Simulation summary

TiVO4 [Pmc21] was studied in r2SCAN, where its magnetic moment equals 0.2 μB per atom.

The (11-20) surface plane of MnPbTeO6 [P312] (film thickness 7.7 Å) was studied in HSE06 (remark: not the ground state), where its magnetic moment equals 0.3 μB per atom.

Experiment gives UPtIn (P-62m) a saturation moment per atom of 0.0833 μB (Fe2P type, polycrystal, 4.2 K, spontaneous moment). Within PBEsol, UPtIn [P-62m] is found to have a magnetic moment of 0.7 μB per atom.

The (11-20) surface plane of Rh2Co3Ni [P3m1] (film thickness 5.1 Å) was studied in r2SCAN, where its magnetic moment equals 1.5 μB per atom.

OsHBr6 [C2/m] was studied in rev-vdW-DF2, where its magnetic moment equals 0.3 μB per atom.

Within PBEsol+SOC, the (110) surface of PuTe [Fm-3m] (6.5 Å film) is found to have a magnetic moment of 2.8 μB per atom.

Fe5Co3Ni2 [C2/m] was studied in PBEsol, where its magnetic moment equals 2.0 μB per atom.

Within HSE06, the (110) surface plane of MgSc3Fe2 [P4/mmm] (film thickness 8.8 Å) is found to have a magnetic moment of 0.6 μB per atom.

Within HISS, FePt5Zn4 [P4/mmm] is found to have a magnetic moment of 0.4 μB per atom.

Fe5CoPt4 [Pmmm] was studied in r2SCAN+rVV10, where its magnetic moment equals 1.9 μB per atom.

The (11-20) surface of Co6Pd [R-3m] (6.3 Å film) was studied in PBEsol, where its magnetic moment equals 1.6 μB per atom.

The (10-10) surface plane of UPdIn [P-62m] (film thickness 12.4 Å) was studied in PBEsol, where its magnetic moment equals 0.9 μB per atom.

Within PBEsol, the (100) surface of Zn2Cr3O8 [C2/m] (4.7 Å film) is found to have a magnetic moment of 0.5 μB per atom.

The (11-20) surface plane of PtNiF2 [R-3m] (film thickness 7.0 Å) was studied in PBEsol+SOC (remark: doubtful: a missing or small moment may come from starting with too little spin, or none), where its magnetic moment equals 0.5 μB per atom.

The (010) surface plane of IrNi5 [Amm2] (film thickness 5.1 Å) was studied in HSE06, where its magnetic moment equals 1.0 μB per atom.

Within mBEEF, SrCaRu2Pb4O12 [P-1] is found to have a magnetic moment of 0.2 μB per atom.

Within r2SCAN, Ni4Cu5 [I4/mmm] is found to have a magnetic moment of 0.2 μB per atom.

Sc4Co6InGa [P-3m1] was studied in rev-vdW-DF2 (remark: doubtful), where its magnetic moment equals 0.1 μB per atom.

Within PBEsol, the (11-20) surface plane of RuNi2Cu [R3m] (film thickness 6.4 Å) (remark: doubtful) is found to have a magnetic moment of 0.3 μB per atom.

Within HSE06, orthorhombic YFeO3 (remark: doubtful: the run may have ended in a false, metastable or unconverged electronic or spin state) is found to have a magnetic moment of 0.6 μB per atom.

GdPdSn [P-62m] was studied in BEEF-vdW, where its magnetic moment equals 2.4 μB per atom.

Within AM05, the (100) surface plane of Co2Ni3Al2 [C2/m] (film thickness 7.5 Å) is found to have a magnetic moment of 0.5 μB per atom.

The (11-20) surface plane of FePd3 [R-3m] (film thickness 8.2 Å) was studied in r2SCAN+rVV10, where its magnetic moment equals 1.1 μB per atom.

Within HSE06, the (0001) surface of La3Co3Bi [P63/m] (8.5 Å film) is found to have a magnetic moment of 0.3 μB per atom.